{"formula": "niobium monophosphide (NbP)", "sg": "P-6m2", "case": "neutral O(i), 36-site supercell", "xc": "PBE", "density of states within about 0.4 eV of the Fermi level [states/eV per atom]": 0.272}
{"formula": "NbWMoSi6", "sg": "Fmm2", "case": "neutral Vac(Si) (next to 3 Mo, 1 Nb, 5 Si and 1 W), 27-site supercell", "xc": "PBE", "density of states within about 0.4 eV of the Fermi level [states/eV per atom]": 0.380}
{"formula": "cobalt(II,III) sulfide (Co3S4)", "sg": "Fd-3m", "xc": "r2SCAN", "remark": "doubtful: the cells may be in different spin or electronic states, so their differences needn't come from the stated change", "density of states within about 0.4 eV of the Fermi level [states/eV per atom]": 0.640}
{"formula": "WRe3B8", "sg": "Cm", "case": "neutral Vac(Re) (site 2 of 2), 24-site supercell", "xc": "optB88-vdW", "density of states within about 0.4 eV of the Fermi level [states/eV per atom]": 0.282}
{"formula": "iron diiodide (FeI2)", "case": "Ga(Fe) in a sheet, +0.5% in-plane biaxial strain, 14.3% Ga doping", "xc": "PW91", "remark": "not the ground state; doubtful: the average over energy may be far from the value at the Fermi level itself, and can even change the other way", "density of states within about 0.4 eV of the Fermi level [states/eV per atom]": 0.827}
{"formula": "ThGeSe", "sg": "I4/mmm", "xc": "r2SCAN+rVV10", "remark": "doubtful", "density of states within about 0.4 eV of the Fermi level [states/eV per atom]": 0.172}
{"formula": "metallic silver (Ag)", "case": "Ba(Ag), dopant: Ba, 12.5%", "xc": "r2SCAN", "remark": "doubtful: the average over energy may be far from the value at the Fermi level itself, and can even change the other way", "density of states within about 0.4 eV of the Fermi level [states/eV per atom]": 0.299}
{"formula": "Au2In2SnSb", "sg": "Pmm2", "xc": "PBEsol", "density of states within about 0.4 eV of the Fermi level [states/eV per atom]": 0.403}